When an O-on-P substitution in BeCdGe2P4 [I-4] (at the chemical potential limit most favorable to the defect) is calculated with r2SCAN with HSE06 band edges, the formation energy at the VBM for charge state +1 is 2.92 eV, the formation energy at the VBM for charge state 0 is 3.14 eV and the formation energy at the VBM for charge state -1 is 3.79 eV.
We ran r2SCAN+rVV10 with HSE06 band edges on a Se monovacancy in As2SeS2 [P21/c] (remark: further charges may be stable) and found that its N_unpaired (q = +2) is 0.00, its N_unpaired (q = 0) is 0.00 and its N_unpaired (q = -1) is 1.